DFT results

F_O defect in amorphous InGaZnO$_4$ with a low mass density of 5.24 g cm⁻³, site: O, original bond lengths: O–Ga 1.86 and 1.90 Å, O–Zn 2.03 and 2.27 Å; r2SCAN meta-GGA (remark: a learned potential made the glass; not checked against measurements; one site in one model; one of its charges may have a lower form; the ion has left its site, so it's more like an interstitial near a neutral vacancy; includes a lasting rearrangement of the glass); transition level ε(1-/1+) measured down from the CBM -0.55 eV